Computed values

Mg1 N5 Zr4 in I4/m, interstitial silicon atom (Si_i) by r2SCAN meta-GGA -> change in the cell's net magnetic moment due to a single silicon interstitial 0.00 μ_B
Al2 N1 Ta3 in P4132, interstitial silicon atom (Si_i) by r2SCAN meta-GGA -> change in the cell's net magnetic moment due to a single silicon interstitial 0.00 μ_B